Calculated properties

r2SCAN predicts that Ge at the Rh/β-Si3N4 coincidence phase boundary, (111) plane of Rh against (0001) plane of β-Si3N4 (areal solute density 1/1.56 nm⁻², commensurate 25:3 surface cells, θ = 30°, ε(Si3N4) = 2%, 2%) (remark: this method missed its lab check; an idealized interface, with no sites tried inside the Si3N4; the host has moments that may be an artifact; the fracture surfaces are metastable; includes a transfer of charge that parted faces wouldn't have) has a Rice-Wang embrittlement energy per solute atom, signed negative for embrittlers and positive for cohesion enhancers, solute ending up on the Si3N4 fracture surface of 1.71 eV and a ΔW_sep/A, solute on the Si3N4 fracture surface of 0.18 J/m2. HSE06-D3//r2SCAN+rVV10 predicts that Hf(NMe2)4 adsorbed on AlN(10-10), with one OH on each top Al and one H on each top N (coverage 1.08 per nm², reacted: split into HfC6H18N3 (on O) and C2H7N (with H from the surface, unbound), 1 Hf-N bond opened) (remark: not checked against measurements; the surface is metastable, as it has a lower form; other products may be lower) has a reaction energy for chemisorption from the gas, with reaction at the surface (negative = exothermic) of -2.52 eV. RPBE//rev-vdW-DF2 gives SiH3Cl* → SiH3* + Cl* on Si-terminated Mo3Si(110) with 8.9 Si/nm² preadsorbed (periodic surface cell of 1.35 square nanometres) (remark: not checked against measurements) a ΔE of reaction with adsorbates at infinite separation of -0.88 eV. r2SCAN on HSE06 geometries predicts that Mg on Hf's site next to Si on Hf's site in monoclinic HfO2 [P21/c] (charge -1, spin 1/2, about C1 symmetry, nucleus: Hf with 7 O at 2.00 to 2.26 Å, 2.2 Å from the atom with the most spin) (remark: this charge is never the stable one; the isotropic part lacks core polarization) has an isotropic hyperfine coupling constant of ¹⁷⁷Hf of -19.2 MHz and a ¹⁷⁷Hf anisotropic hyperfine parameter b (A∥ = a + 2b) of -0.63 MHz. r2SCAN predicts that missing O atom near the interface of amorphous La2O3 with amorphous HfO2 (within a-HfO2, 2.2 Å beyond interface 2, first shell of 4 Hf) (remark: one site in one model; a metastable level in HSE06; the same calculation in HSE06 missed its lab check) has an Et − Ev (+1/0), a-La2O3 of 2.58 eV. r2SCAN predicts that Ir on Ga's site in zinc-blende GaP [F-43m] (net spin 1 μB at charge +1 and 0 μB at charge 0) (remark: the spin is unsure; such values missed their lab check) has a photoluminescence linewidth at 0 K for recombination of a conduction-band electron with the defect in charge state +1 of 0.11 eV and a photoluminescence linewidth at 0 K for recombination of a valence-band hole with the defect in charge state 0 of 0.14 eV. r2SCAN predicts that an In atom (bonded to 5 O; 3.68 Å from the defect) at an O vacancy holding one H (charge -1; as H on metal; the missing O was bonded to 3 Ga; nearest metals Ga at 1.8 Å, Ga at 1.8 Å, Ga at 2.0 Å, Ga at 3.3 Å and Ga at 3.6 Å) in amorphous indium gallium oxide with an atomic In:Ga ratio of 1:5 (remark: such values missed their lab check, which had only other elements; a learned potential made the glass; metals trap two of the electrons, and in HSE06 such forms are almost never as stable as charge +1) has a ¹¹⁵In nuclear quadrupole coupling constant (C_Q) of -275 MHz and an electric field gradient asymmetry parameter of 0.51. harmonic transition-state theory on RPBE//rev-vdW-DF2 predicts that the reaction Ni(tmeda)Cl2* → Ni(tmeda)Cl* + Cl* on Al/Ni-terminated NiAl(110) precovered with 7.3 CH3 per nm² (1.64 nm² cell, tmeda: tetramethylethylenediamine) (remark: only an estimate, as no saddle converged; may be too fast, as any rise to the separated fragments isn't counted; may be bound too weakly, as this method favours another spin; the reactant is unbound in this method, so this means little) has a log10(kf/s⁻¹) at 200 °C of 10.6, a log10(kf/s⁻¹) at 300 °C of 11.0 and a log10(kf/s⁻¹) at 400 °C of 11.3. rev-vdW-DF2 predicts that an ordered monolayer of the phosphonic acid C12H11O3P (R-PO(OH)2 → RPO3H* + H*, R = biphenyl-4-yl, H* on a surface anion) on uncovered (110) surface of SnO2 with the rutile structure (packing density 4.66 molecules/nm², 2 per supercell) (remark: not checked against measurements; sensitive to the slab's thickness; not every molecule is bonded to the surface; protons moved, so the layer isn't quite the equation's product) has a ΔE_rxn per molecule (vs uncoated surface + gas, negative if favourable) of -3.10 eV and a grafting energy per unit area from the vapour onto the ungrafted surface (negative = favourable) of -14.5 eV/nm². PBEsol predicts that diffusion of the pair of substitutional Mn and a vacancy on Si sites along the Σ11 (113)[1-10] symmetric tilt grain boundary in fluorite NiSi2 (remark: not checked against measurements) has an E_seg relative to the same defect in bulk NiSi2 (negative = bound) of -0.65 eV. r2SCAN on r2SCAN+rVV10 geometries gives a polar o-phase (Pca21) Hf0.5Zr0.5O2 (001) film with 6 layers of metal ions and vacuum on both sides (polar axis: c, cation order: alternating Hf/Zr planes, H2O uptake per face: 2 per 26 Å² cell, face labels: by as-cut polarization) (remark: the same calculation in r2SCAN+rVV10 missed its lab check; the film left that phase as it relaxed, and what it became depends on the search; rough, as the bare film leaves this phase) a binding energy per adsorbed H2O relative to the pristine film (negative for favorable binding) of -1.382 eV. optB88-vdW on rev-vdW-DF2 geometries gives an ordered monolayer of the phosphonic acid C7H9O3P (R-PO(OH)2 → RPO3H* + ½ H2, R = benzyl) on clean Pt(111) single-crystal surface (packing density 4.28 molecules/nm², 2 per supercell) (remark: not checked against measurements) a ΔE_rxn per molecule (vs uncoated surface + gas, negative if favourable) of -1.34 eV. r2SCAN with half a core hole predicts that an O atom (neighbours In at 2.05 Å (which has 5 O), In at 2.09 Å (6 O), In at 2.10 Å (4 O); 2.18 Å from the defect) at an O vacancy (charge +2; the missing O was bonded to 4 In; nearest metals In at 2.2 Å, In at 2.4 Å, In at 2.7 Å, In at 2.8 Å and In at 3.5 Å) in amorphous In-Ga-Zn oxide (In:Ga:Zn = 10:1:1) (remark: such values missed their lab check; a learned potential made the glass) has an O K-edge absorption onset shift relative to the same atom without the defect of 0.04 eV and an E_centroid(with defect) − E_centroid(without defect) for the same atom's O K-edge absorption of -0.03 eV. r2SCAN ΔSCF predicts that an In atom (neighbours O at 2.03, 2.14, 2.16, 2.16, 2.20 and 2.34 Å; nearest metal Ga at 2.99 Å; 3.33 Å from the defect) at interstitial H (charge +1; as a hydroxyl; nearest metals Ga at 2.6 Å, Ga at 2.6 Å, Ga at 2.7 Å, Ga at 3.1 Å and In at 3.3 Å) in amorphous indium gallium oxide with an atomic In:Ga ratio of 1:2 (remark: not checked against measurements; a learned potential made the glass; includes a lasting rearrangement of the glass; without the cell's charged background, about 0.2 eV higher per unit of positive charge) has an indium 3d core-level binding energy minus its mean value in the film without defects of -0.22 eV. r2SCAN predicts that GaSb (F-43m) with In on 3.12% of the Ga sites (5.5×10²⁰ cm⁻³) (periodic array of neutral dopants, at the undoped r2SCAN+rVV10 lattice, site symmetry -43m) (remark: not checked against measurements) has an average bond length around In of 2.770 Å, an In off-center displacement of 0.00 Å and an avg. NN bond length of the replaced host atom (undoped) of 2.643 Å. r2SCAN gives polar orthorhombic (Pca21) HfO2 with Sc on 6.25% of the cation sites and compensating vacancies on 1.56% of the O sites ((111) film at +3% biaxial strain, one quasi-random Hf30Sc2O63 cell, uniform polarization reversal through the tetragonal structure) (remark: not checked against measurements; the tetragonal structure is distorted) a ferroelectric switching barrier of 29.3 meV per formula unit, an energy difference between the reversed and initial states at fixed dopant positions of 11.0 meV per formula unit and a Psp (half the switching charge along c) of 37.4 μC/cm2.